Within GGA-PBEsol, a titanium-for-aluminum substitution in full-Heusler AlFeCo2 (sublattice concentration 1/8) (remark: doubtful) is found to have a spin polarisation near the Fermi level of -20.88 %.
Within rev-vdW-DF2, Pd3TeSe3 [Cm] (remark: doubtful: it includes the strain energy of another functional's geometry) is found to have an energy of mixing from Pd3Te4 and Pd3Se4 in the C2/m structure of 15.28 meV/atom.
Within GGA-PBEsol, a magnesium-for-silver substitution (next to 12 Ag) in Ag7Au [Fm-3m, cubic] (sublattice concentration 1/28) is found to have a density of states within about 0.4 eV of the Fermi level of 0.275 states/eV per atom.
AgFeZr4 [P4/mcc, tetragonal] was studied in PET-OMat-S (machine-learned potential), where its lowest optical phonon at the zone centre (negative if imaginary) equals 77.84 cm⁻¹.
Within LDA, the ordered Cd0.5Hg0.5O(11-20) surface [R-3m, rhombohedral] (5.2-Å-thick slab) is found to have an ionization energy of 5.27 eV.
Within r²SCAN, the (10-10) surface of Rb2NaIrBr6 [P-3m1] (12.7 Å film) is found to have an ionization energy of 5.16 eV.
Within PET-OMat-S (machine-learned potential), a neutral aluminum vacancy in AlZnCuCa [R3m, rhombohedral] (pure-element reservoirs, 32-atom supercell) is found to have a formation energy of 1.45 eV.
Within r2SCAN+rVV10, a manganese-for-nickel substitution in Zn3Ni2Sr [P6/mmm, hexagonal] (sublattice concentration 1/12) is found to have a density of states within about 0.4 eV of the Fermi level of 0.502 states/eV per atom, a spin polarisation near the Fermi level of -5.99 %, a net spin moment of the cell of 3.313 μB and a largest spin moment on one atom of 3.909 μB.
ordered YTe0.5S0.5 [R3m, rhombohedral] was studied in r²SCAN, where its lattice constant a equals 4.029 Å, its lattice constant c equals 21.34 Å, its density equals 5.603 g/cm³, its mean distance to the nearest neighbour equals 2.835 Å and its shortest distance between two atoms equals 2.721 Å.
A neutral sulfur vacancy (site 1 of 2) in TiP2S6 [R3, rhombohedral] (pure-element reservoirs, 36-atom supercell) was studied in LDA (remark: doubtful: it includes the strain energy of another functional's geometry), where its formation energy equals 1.49 eV.
The (100) surface of Ni3Cu4 [C2/m] (8.2 Å film) was studied in BEEF-vdW, where its work function equals 4.85 eV.
Within HSE, the (010) surface of InGaAsSb [Cm] (6.5 Å film) is found to have an ionization energy of 5.16 eV.
the WTi2(1 1 0) surface [I4/mmm, tetragonal] (13.5-Å-thick slab) was studied in GGA-PBEsol, where its surface energy equals 2.29 J/m2.
Within LDA, an antimony-for-bismuth substitution (next to 6 Hf) in Bi2ZrHf3P2 [P3m1, trigonal] (doped with 25% antimony) is found to have a density of states within about 0.4 eV of the Fermi level of 0.325 states/eV per atom.
the Ca4N2BrI(11-20) surface [R-3m, rhombohedral] (3.7-Å-thick slab) was studied in HSE, where its theoretical smallest direct gap equals 2.039 eV.
A neutral oxygen vacancy (5-fold site) in V2MnBaLi2O8 [P-3, trigonal] (42-atom host supercell) was studied in r2SCAN+rVV10 (remark: doubtful: the run may have ended in a false, metastable or unconverged electronic or spin state), where its theoretical widest gap near the Fermi level equals 1.284 eV and its theoretical gap between filled and empty levels equals 0.000 eV.